## monoclinic ZrO2 in P21/c, Sn_Zr, charge -1, spin 1/2, about C1 symmetry, nucleus: Zr with 7 O at 2.07 to 2.27 Å, 3.52 Å from the atom with the most spin
PBEsol on HSE06 geometries results
remark: this charge is never the stable one
quadrupolar coupling constant of ⁹¹Zr: -20.8 MHz
Voronoi spin population of the atom: 0.019 electrons

## ordered Hf0.5Zr0.5O2 in Pc, (W_Hf–Al_Zr) defect complex, polar orthorhombic phase, Hf and Zr in alternate (001) planes, charge -3, spin 1, about C1 symmetry, nucleus: Zr with 7 O at 2.04 to 2.29 Å, 3.44 Å from the atom with the most spin
r2SCAN on HSE06 geometries results
remark: not checked against measurements
quadrupolar coupling constant of ⁹¹Zr: 17.8 MHz

## monoclinic HfO2 in P21/c, (Zr_Hf–Lu_Hf) defect complex, charge 0, spin 1/2, about C1 symmetry, nucleus: Zr with 7 O at 2.01 to 2.27 Å, part of the defect, 3.8 Å from the atom with the most spin
r2SCAN on HSE06 geometries results
quadrupolar coupling constant of ⁹¹Zr: -24.4 MHz
Voronoi spin population of the atom: -0.002 electrons

## alpha-Al2O3 in R-3c, La on Al's site next to Zr on Al's site, charge +2, spin 1/2, about C1 symmetry, nucleus: Zr with 6 O at 2.00 to 2.10 Å, part of the defect, 5.41 Å from the atom with the most spin
DFT-HSE06 results
quadrupolar coupling constant of ⁹¹Zr: -29.6 MHz
EFG asymmetry (Vxx − Vyy)/Vzz: 0.02
Voronoi spin population of the atom: 0.000 electrons